We ran r2SCAN with independent particles and r2SCAN's gap, at 589 nm on MgO (with r2SCAN cell and atomic positions) and found that its RI is 1.74 and its birefringence δ is 0.000. In experiments on it, the refractive index is 1.7 (at 2200 nm, 298 K).